Q: What does HSEsol give for Pd3 Sn1(100) surface (I4/mmm, no. 139) (8.1 Å film)?
A: The vacuum work function is 4.66 eV.

Task: estimate the r2SCAN result for La1 Mn1 P2 Ru1(100) surface (I-4m2, no. 119) (8.0 Å film) (remark: doubtful).
Answer: vacuum work function 3.67 eV

Task: estimate the HSE06 result for Au2 Sn1(001) surface (I4/mmm, no. 139) (12.7 Å film).
Answer: vacuum work function 4.51 eV

Task: estimate the LDA result for Ni2 Sn1 U1(110) surface (Fm-3m, no. 225) (6.8 Å film).
Answer: vacuum work function 3.59 eV